a 4-atom Ni cluster on a free monolayer of MoS2, with one top S in 16 missing, lowest form found, unreacted with the surface by rev-vdW-DF2 (remark: the same calculation in r2SCAN+rVV10 missed its lab check; each separated part has a vacancy of its own) -> binding energy per atom relative to isolated adatoms (positive = bound) -0.57 eV, binding energy of one atom to the rest of the adsorbed cluster, relative to an isolated adatom (positive if bound) -1.04 eV, ΔE of fission into supported clusters of size 2 and 2 -0.06 eV
monoclinic hafnia, interstitial Mo atom (Moᵢ), charge -1, spin 1/2, about C1 symmetry, nucleus: O with 3 Hf at 2.12 to 2.14 Å and 1 Mo at 2.14 Å, 2.14 Å from the atom with the most spin by HSE06 -> p-projected spin magnetization within the atom's PAW sphere 0.015 electrons
Si(100) (2×1) reconstructed surface with every dimer atom capped by one Cl, reaction Cl* + PH3 → PH2* + HCl, lateral cell area: 1.18 nm² by r2SCAN+rVV10 (remark: not checked against measurements) -> reaction energy from the separated reactants to the separated products 0.46 eV
amorphous SiO2 with 4.1 OH per nm², TiCl4 adsorbed on a full inhibitor layer of acetic acid (bound by AcOH + OH* → C2H3O2* + H2O; 3.4 per nm²), 1.45 nm² cell by HSE06-D3(BJ)//r2SCAN+rVV10 (remark: not checked against measurements; one patch of a glass that a learned potential made; the slab has a lower form) -> molecular ΔE_ads (negative for binding) -0.87 eV